First-principles data

orthorhombic Y2AlSi2 (yttrium aluminum silicide) (space group Immm) | GGA-PBE | mean density of states in a window of roughly ±0.2 eV centred on EF 0.469 states/eV per atom
LiTaO3 (space group Cmcm) | r2SCAN meta-GGA | formation enthalpy -2.75 eV per atom [experiment: LiTaO3 (hexagonal, R3c): formation enthalpy = -1419.2 kJ/mol (298 K)]
LiKBr2 (space group P4/mmm), on the lattice of LiTlBr2 | HSE06@PBE | computed E_gap 4.04 eV
orthorhombic Hf2TiNbN4 (hafnium titanium niobium nitride) (space group Pmn21), +2% biaxial strain in the (001) plane | GGA-PBE | mean density of states in a window of roughly ±0.4 eV centred on EF 0.384 states/eV per atom | energy relative to the unstrained structure 15.32 meV/atom | average in-plane stress (tensile positive) 11.04 GPa
MoSeTe (space group P-6m2) | HSE06@PBE | computed minimum direct band gap 1.024 eV
tetragonal InNa2AgO2 (indium sodium silver oxide) (space group I4mm) | PBE+D3 | formation enthalpy -0.89 eV per atom
rhombohedral Mn2Te3 (manganese telluride) (space group R-3c) | GGA-PBEsol (remark: doubtful) | c 17.21 angstrom | average nearest-neighbour interatomic distance 2.636 angstrom | shortest Te–neighbor distance in the first coordination shell 2.636 angstrom
orthorhombic Ta2NbMoSe8 (tantalum niobium molybdenum selenide) (space group Imm2), +3.6% biaxial strain in the (010) plane | PBE+D3(BJ) | energy relative to the unstrained structure 30.90 meV/atom | average in-plane stress (tensile positive) 6.369 GPa
tetragonal MnFe4Pd2Ni3 intermetallic (space group P4mm), +1.5% uniaxial strain along [100] | GGA-PBE | mean density of states in a window of roughly ±0.2 eV centred on EF 0.812 states/eV per atom | spin polarization near the Fermi level -58.07 % | highest spin magnetic moment among all atomic sites 3.541 Bohr magnetons | energy relative to the unstrained structure 1.706 meV/atom | uniaxial stress σ (positive in tension) 2.809 GPa
orthorhombic Be3CuO4 (beryllium copper oxide) (space group Amm2) | HSEsol | highest spin magnetic moment among all atomic sites 0.728 Bohr magnetons
orthorhombic ZrTi4N5 (zirconium titanium nitride) (space group Immm), +2% biaxial strain in the (001) plane, other dimensions held | GFN1-xTB (tight binding) | energy relative to the unstrained structure 13.58 meV/atom | average in-plane stress (tensile positive) 9.889 GPa
Si4CGe3 (space group Amm2), +3% uniaxial strain along [100], other dimensions held | GFN1-xTB (tight binding) | mean density of states in a window of roughly ±0.2 eV centred on EF 0.150 states/eV per atom | energy relative to the unstrained structure 5.834 meV/atom | uniaxial stress σ (positive in tension) 3.405 GPa
cubic MgZnIn4O8 (magnesium zinc indium oxide) (space group F-43m) | HSE06@PBE | computed E_gap 3.19 eV
tetragonal FeS (iron sulfide) (space group P4/nmm) | GGA-PBE (remark: not the ground state) | mean density of states in a window of roughly ±0.2 eV centred on EF 0.927 states/eV per atom | average Fermi velocity 2.805 10⁵ m/s | spin polarization near the Fermi level -42.13 % | highest spin magnetic moment among all atomic sites 1.360 Bohr magnetons | Drude plasma energy ħω_p averaged over directions 4.493 eV | unscreened plasma energy in the basal plane 5.446 eV [experiment: FeS (hexagonal): ordered moment = 4 μB (for Fe, neutron diffraction)]
orthorhombic Hf2SnSiO8 (space group Imm2) | MACE-MPA-0 (machine-learned potential) | compression modulus 203 GPa
alpha-NaOH (space group Cmcm), +3% biaxial strain in the (001) plane | GGA-PBEsol (remark: doubtful) | reciprocal of the direction-averaged inverse hole effective mass 1.321 m_e
RbBe2BO3F2 (space group R32), -3% uniaxial strain along [0001], other dimensions held | mBJ | reciprocal of the direction-averaged inverse hole effective mass 3.606 m_e
Ca2AlTaO6 (space group P4/mmm) | HSE06@PBE | computed minimum direct band gap 4.182 eV
high-temperature clinoenstatite (MgSiO3) | SevenNet-0 (machine-learned potential) | formation enthalpy -2.84 eV per atom [experiment: MgSiO3 (I): formation enthalpy = -1548.9 kJ/mol (298.15 K, HF solution calorimetry)]
CuPt-ordered GaAlAs2 (space group R3m) | PET-OMat-S (machine-learned potential) (remark: without LO-TO splitting) | ω_max(Γ) 347 cm^-1
monoclinic KLi3Fe4F12 (potassium lithium iron fluoride) (space group Pm) | PBE+U | cell volume per atom 12.3 Å³/atom
Y3Sc2Al3N8 (space group Cm) | r2SCAN meta-GGA (remark: doubtful) | reciprocal of the direction-averaged inverse hole effective mass 2.002 m_e
cubic ZnCd3Se4 (zinc cadmium selenide) (space group P-43m) | AM05 | elastic tensor component C44 25.13 GPa | Poisson's ratio (Hill) 0.365 | vL (polycrystal) 3.818 km s⁻¹ | polycrystalline transverse sound velocity 1.758 km s⁻¹ | elastic-constant Debye temperature TD 197.4 K
monoclinic Hf2VN3 (hafnium vanadium nitride) (space group P21/m) | GGA-PBEsol | cell volume per atom 10.5 Å³/atom
rhombohedral ScAlN2 (scandium aluminum nitride) (space group R-3m), +1% biaxial strain in the (11-20) plane | PET-OMat-S (machine-learned potential) | cell volume per atom 10.1 Å³/atom
monoclinic CoPt3SiGe3 (space group Pm) | DFT-LDA (remark: doubtful: it includes the strain energy of another functional's geometry) | formation enthalpy -0.53 eV per atom
tetragonal AlCu intermetallic (space group P4/mmm), +2.25% biaxial strain in the (001) plane | vdW-DF-cx | lowest zone-center optical phonon frequency (negative if imaginary) 231.6 cm^-1
tetragonal Pb4SSe3 (space group P4/mmm), -4.5% uniaxial strain along [001] | HSE06 hybrid DFT | computed E_gap 0.30 eV
trigonal Hg2PCl (space group P3m1) | PBE+D4 | lowest zone-center optical phonon frequency (negative if imaginary) 13.80 cm^-1
rhombohedral MnCoNi2 intermetallic (space group R3m) | MEAM (force field) | lowest zone-center optical phonon frequency (negative if imaginary) 57.97 cm^-1
CdTe (cadmium telluride) | GGA-PBE (remark: doubtful) | static k value 13.2 [experiment: static permittivity = 10.2 (zincblende, 300 K)]
orthorhombic Pb2ZrTiO6 (lead zirconium titanium oxide) (space group Pmm2), -2.4% biaxial strain in the (010) plane | r2SCAN+rVV10 (remark: doubtful) | conduction-band effective mass 1.21 m_e